{"compound": "monoclinic HfO2(010) between Pt(111) electrodes", "system": "mean line of the regular O atoms 3 to 5.5 Å from the metal in the monoclinic HfO2(010) in a stack", "method": "PBEsol on r²SCAN geometries", "remark": "one small model of the interface", "standard deviation of the site-resolved initial-state O 1s XPS shifts [eV]": 0.23}
{"compound": "gas-phase formation of VH(O)Cl2 and SiH3SiH2Cl from VOCl3 and Si2H6 via ligand exchange", "method": "transition-state theory with Eckart tunneling on PBE0-D3(BJ)//ωB97X-D3(BJ)", "remark": "not checked against measurements", "log10 k at 100 °C (high-pressure limit, k in cm³ molecule⁻¹ s⁻¹)": -26.9, "log10 k at 200 °C (high-pressure limit, k in cm³ molecule⁻¹ s⁻¹)": -24.3, "log10 k at 300 °C (high-pressure limit, k in cm³ molecule⁻¹ s⁻¹)": -22.5, "log10 k at 400 °C (high-pressure limit, k in cm³ molecule⁻¹ s⁻¹)": -21.3}
{"compound": "free-standing (101) slab of polar orthorhombic (Pca21) HfO2 with 12 cation layers", "system": "polar along c, added OH⁻/H⁺ ion pairs at 1 per 36 Å² cell, anion on the positive face and cation on the negative", "method": "r²SCAN+rVV10", "remark": "not checked against measurements", "σ_surf along the 5.01 Å cell vector (tension-positive convention) [N/m]": 0.48, "surface stress τ transverse to the 5.01 Å unit-cell edge (τ > 0 tensile) [N/m]": 5.68, "unsigned shear surface stress along the cell's 5.01 Å side [N/m]": 1.51}
{"compound": "amorphous SiO2 with 4.1 × 10¹⁴ Si-CH3 groups/cm²", "system": "etch step (*O)2Si(CH3)2 + HF(g) + HF(g) → (*O)2SiF(CH3) + CH4(g) + HF(g) (HF replacing CH3, with a second HF as the proton's relay), 1.45 nm² slab cell, reaction at the Si with starting bonds of 1.64 and 1.65 Å to O and 1.84 and 1.85 Å to C, of which the 1.85 Å one is cleaved", "method": "transition-state theory on r²SCAN+rVV10", "remark": "this method missed its lab check on barriers; may include the release of crowding strain; one patch of a glass that a learned potential made; one site of one small amorphous model", "log10 k (k in s⁻¹, reaction from the adsorbed state, 25 °C)": -19.8, "log10 k (k in s⁻¹, reaction from the adsorbed state, 250 °C)": -6.3, "log10 k (k in s⁻¹, reaction from the adsorbed state, 600 °C)": 0.8}
{"compound": "rhombohedral ZnInGaO4", "space_group": "#160", "system": "Fe dopant on an In site, 1×10²⁰ neutral defects per cm³, each with 5 unpaired electrons, host modeled as ordered", "method": "HSE06 (partly with r²SCAN force constants) + T-matrix and Boltzmann transport", "remark": "the same calculation in r2SCAN missed its lab check; leaves out scattering by the defect's spin or reorientation; the real, disordered material conducts heat much less well", "mean defect-induced phonon scattering rate at 0.5 THz [ns⁻¹]": 0.0059, "mean defect-induced phonon scattering rate at 1 THz [ns⁻¹]": 0.093, "mean defect-induced phonon scattering rate at 1.5 THz [ns⁻¹]": 0.48, "mean defect-induced phonon scattering rate at 2 THz [ns⁻¹]": 1.3, "mean defect-induced phonon scattering rate at 3 THz [ns⁻¹]": 18, "mean defect-induced phonon scattering rate at 4 THz [ns⁻¹]": 15}
{"compound": "silicon-rich hydrogenated amorphous silicon nitride (SiN:H) with 13% H (modelled as Si52N56H16)", "system": "reaction Si-N + HF → Si-F + H-N of one molecule with one Si-N bond, at one 1.75 Å bond picked for a low transition state, with the attacked Si bonded to 3 N and 1 Si, and the leaving N to 3 Si at angles of 113° and 116° to the bond, with the molecule beside it, before it reacts", "method": "r²SCAN+rVV10", "remark": "the glass is a bond-switching model", "Bader atomic charge Q of the attacked silicon centre [e]": 2.29, "Bader charge q(N) of the leaving atom [e]": -2.31, "q_Bader(F of the molecule) [e]": -0.81, "partial charge (Bader) on the transferred H [e]": 0.72}
{"compound": "c-[C(CHCH2)CHCHCHCHCH]* + O* → c-[C(CHCH)CHCHCHCHCH]* + OH* on Mo(110)", "method": "harmonic transition-state theory on RPBE//rev-vdW-DF2", "log₁₀(k_1/s⁻¹), forward step, per site with θ = 1 for each adsorbed reactant, T = 200 °C": -1.2, "log₁₀(k_1/s⁻¹), forward step, per site with θ = 1 for each adsorbed reactant, T = 300 °C": 1.3, "log₁₀(k_1/s⁻¹), forward step, per site with θ = 1 for each adsorbed reactant, T = 400 °C": 3.1, "log10 of the reverse rate constant in s⁻¹ at 300 °C, per site at unit coverages": 8.6}
{"compound": "gas-phase reaction Hf(OMe)4 + HF → HfF(OMe)3 + MeOH", "method": "PBE0-D3(BJ)", "magnitude of the imaginary frequency at the transition state [cm^-1]": 176, "interatomic distance between fluorine and hydrogen in the transition state, for the bond that breaks [angstrom]": 1.071, "interatomic distance between hafnium and oxygen in the transition state, for the bond that breaks [angstrom]": 2.072, "d(O-H) of the forming bond in the transition state [angstrom]": 1.283, "d(Hf-F) of the forming bond in the transition state [angstrom]": 2.338}